Simulation summary

amorphous In-Ga-Zn oxide (In:Ga:Zn = 2:1:3), O atom (bonded to 1 In and 3 Zn; 2.95 Å from the defect) at an O vacancy holding two H (charge 0; as two H on metals; the missing O was bonded to 4 In; nearest metals In at 2.2 Å, In at 2.3 Å, In at 2.4 Å, In at 2.8 Å and Zn at 3.0 Å) | r²SCAN (remark: such values missed their lab check; a learned potential made the glass) | ¹⁷O quadrupolar coupling constant C_Q -1.84 MHz | η (EFG) 0.52
amorphous In-Zn-O with In:Zn = 1:5, O atom (of a hydroxyl; neighbours Zn at 1.94 Å (which has 4 O), Zn at 2.03 Å (4 O), Zn at 2.26 Å (4 O); H at 0.983 Å; 0.98 Å from the defect) at interstitial H (charge +1; as a hydroxyl; nearest metals Zn at 2.2 Å, Zn at 2.4 Å, Zn at 2.4 Å, Zn at 2.7 Å and In at 2.7 Å) | LAK on r²SCAN geometries (remark: such values missed their lab check; a learned potential made the glass; includes a lasting rearrangement of the glass; the sign means little, as η is near 1) | ¹⁷O quadrupolar coupling constant C_Q -4.61 MHz | η (EFG) 0.99
amorphous In-Zn oxide (In:Zn = 1:3), O atom (bonded to 1 In and 2 Zn; 1.62 Å from the defect) at interstitial H (charge -1; as a hydroxyl; nearest metals Zn at 2.3 Å, Zn at 2.4 Å, Zn at 2.4 Å, In at 2.7 Å and Zn at 2.8 Å) | HSE06 on r²SCAN geometries (remark: such values missed their lab check; a learned potential made the glass; it may ionize in a larger cell; metals trap two of the electrons, and in HSE06 such forms are almost never as stable as charge +1; includes a lasting rearrangement of the glass) | ¹⁷O quadrupolar coupling constant C_Q 3.10 MHz
amorphous Ga-Zn-O with Ga:Zn = 1:1, O atom (bonded to 1 Ga and 3 Zn at 1.84 to 2.15 Å), defect-free, quenched sample 3 | r²SCAN (remark: such values missed their lab check; a learned potential made the glass) | ¹⁷O quadrupolar coupling constant C_Q -3.06 MHz | η (EFG) 0.11
amorphous 2:3:1 indium-gallium-zinc oxide, O atom (bonded to 2 In and 1 Ga; 2.67 Å from the defect) at interstitial H (charge -1; as H on metal; nearest metals In at 2.0 Å, In at 2.0 Å, Ga at 2.6 Å, Zn at 3.2 Å and In at 3.3 Å) | HSE06 on r²SCAN geometries (remark: such values missed their lab check; a learned potential made the glass; usually not the lowest form at this charge) | ¹⁷O quadrupolar coupling constant C_Q 3.53 MHz
non-crystalline Ga<sub>2</sub>O<sub>3</sub>, O atom (bonded to 3 Ga at 1.85 to 1.86 Å), defect-free, quenched sample 7 | HSE06 on r²SCAN geometries (remark: such values missed their lab check; a learned potential made the glass) | ¹⁷O quadrupolar coupling constant C_Q 3.81 MHz
amorphous 1:4:1 indium-gallium-zinc oxide, O atom (bonded to 1 In, 1 Ga and 1 Zn; 3.28 Å from the defect) at an O vacancy holding one H (charge -1; as H on metal; the missing O was bonded to 1 In, 1 Ga and 1 Zn; nearest metals Ga at 1.5 Å, In at 1.8 Å, Zn at 2.3 Å, In at 3.4 Å and Ga at 3.6 Å) | r²SCAN (remark: such values missed their lab check; a learned potential made the glass; metals trap two of the electrons, and in HSE06 such forms are almost never as stable as charge +1) | ¹⁷O quadrupolar coupling constant C_Q 4.61 MHz | η (EFG) 0.54
amorphous Ga-Zn-O with Ga:Zn = 1:2, O atom (bonded to 1 Ga and 2 Zn; 2.47 Å from the defect) at interstitial H (charge -1; as H on metal; nearest metals Zn at 1.6 Å, Zn at 1.7 Å, Zn at 2.0 Å, Zn at 2.7 Å and Zn at 3.4 Å) | r²SCAN (remark: such values missed their lab check; a learned potential made the glass; usually not the lowest form at this charge) | ¹⁷O quadrupolar coupling constant C_Q 4.79 MHz | η (EFG) 0.38
amorphous 1:1:2 indium-gallium-zinc oxide, O atom (bonded to 2 In and 2 Zn; 2.05 Å from the defect) at an O vacancy (charge +2; the missing O was bonded to 4 Zn; nearest metals Zn at 1.9 Å, Zn at 2.2 Å, Zn at 2.4 Å, Zn at 2.7 Å and Zn at 2.9 Å) | HSE06 on r²SCAN geometries (remark: such values missed their lab check; a learned potential made the glass) | ¹⁷O quadrupolar coupling constant C_Q 1.64 MHz
amorphous Ga-Zn-O with Ga:Zn = 5:1, O atom (bonded to 1 Ga and 2 Zn at 1.83 to 1.99 Å), defect-free, quenched sample 3 | HSE06 on r²SCAN geometries (remark: such values missed their lab check; a learned potential made the glass) | ¹⁷O quadrupolar coupling constant C_Q 5.92 MHz
low-density a-InGaZnO<sub>4</sub> (ρ = 5.24 g/cm³), O atom (bonded to 2 In and 1 Zn; 2.86 Å from the defect) at interstitial H (charge +1; as a hydroxyl; nearest metals Zn at 2.5 Å, In at 2.7 Å, Zn at 3.0 Å, Zn at 3.1 Å and Ga at 3.4 Å) | r²SCAN (remark: such values missed their lab check; a learned potential made the glass; includes a lasting rearrangement of the glass) | ¹⁷O quadrupolar coupling constant C_Q 3.92 MHz | η (EFG) 0.04
amorphous In-Zn-O with In:Zn = 1:2, O atom (bonded to 1 In and 3 Zn; 3.14 Å from the defect) at interstitial H (charge -1; as H on metal; nearest metals Zn at 1.6 Å, Zn at 1.7 Å, Zn at 3.2 Å, Zn at 3.2 Å and Zn at 3.2 Å) | HSE06 on r²SCAN geometries (remark: such values missed their lab check; a learned potential made the glass; usually not the lowest form at this charge) | ¹⁷O quadrupolar coupling constant C_Q -1.84 MHz